Compound; Space group; Theory; Formation energy [eV per atom]; experimental value
KLiBeF4; P63; r2SCAN+rVV10; -3.35; -
lithium imide (Li2NH); Pmmn; r2SCAN+D3; -0.59; Li2NH (cubic): formation enthalpy = -221 kJ/mol (298 K)
RbNaTiSe3; C2/c; r2SCAN+rVV10; -1.40; -
ordered AgTe0.5S1.5; Cc; r2SCAN+rVV10; -0.09; -
YBr4O(ClO2); Pc; r2SCAN; -0.90; -
K2Ba2OTe2; I4/mmm; r2SCAN; -1.86; -
manganese oxyhydroxide (MnO(OH)); Cm; r2SCAN; -1.68; MnO(OH) (monoclinic, P21/c): formation enthalpy = -577 kJ/mol, or -1.5 eV/atom (298 K)
Ti2TaAu; P4/mmm; r2SCAN; -0.25; -
HfPt2; I4/mmm; r2SCAN; -1.11; -
CaNiAsH2; P-6m2; r2SCAN; -0.55; -
CuTlInGa3; P4/nmm; r2SCAN; -0.02; -
Hf2Tc3Ir; P63/mmc; r2SCAN; -0.56; -
LiCuTa2O6; R3; HSE06; -2.47; -
Zr(CN2)2; C2/m; r2SCAN+rVV10; -0.54; -
YCd2; P6/mmm; r2SCAN; -0.39; -
Rb3PdF5; Pnma; r2SCAN+rVV10; -2.50; -